isolated slab with 6 metal-atom layers built from bulk P42/nmc Hf0.5Zr0.5O2 in the (001) orientation, -1.5% equibiaxial strain, adsorbate-free, plane-by-plane Hf/Zr alternation, hkl relative to a 3.6 × 3.6 × 5.2 Å cell by r2SCAN+rVV10 (remark: not checked against measurements; it may have no barrier to the lower form; only metastable) -> tensile surface stress along the 4.99 Å in-plane lattice vector (compression negative) 2.97 N/m, transverse surface stress (90° to the 4.99 Å cell axis, tensile > 0) 3.04 N/m, surface shear stress magnitude along the 4.99 Å cell vector 5.94 N/m